{"formula": "Fe(BF4)F", "sg": "C2/c", "xc": "PBEsol+U+V", "fraction of d character at the top of the valence band in PBEsol+U+V [%]": 90, "average linear-response Hubbard U [eV]": 6.81, "average intersite interaction V with the ligands from linear-response theory [eV]": 1.18}
{"formula": "MnSO4·H2O", "sg": "C2", "xc": "PBEsol+U+V", "fraction of d character at the top of the valence band in PBEsol+U+V [%]": 8, "average linear-response Hubbard U [eV]": 7.25, "average intersite interaction V with the ligands from linear-response theory [eV]": 1.38}